3C-SiC [F-43m, cubic], oxygen-for-carbon substitution adjacent to a phosphorus-for-silicon substitution, 3C polytype, charge +1, C3v symmetry, atom: the defect's O, with 3 Si as neighbours / HSE06 at r2SCAN's lattice / ωE (stiffest axis, all other atoms clamped) 522 cm⁻¹